{"compound": "Zn4Ag3Rh(110) surface", "space_group": "P4/mmm, tetragonal", "system": "6.5 Å film", "method": "HISS", "remark": "doubtful: it includes the strain energy of another functional's geometry", "surface energy σ [J m⁻²]": 1.17}
{"compound": "Tl2SeCl2Br4", "space_group": "I4/m, tetragonal", "system": "neutral bromine-on-chlorine antisite defect (Br_Cl), 36-atom cell", "method": "PBEsol", "mean radial displacement of the defect's first coordination shell (positive outward) [Å]": 0.054, "maximum displacement of a host atom from its unrelaxed position [Å]": 0.054}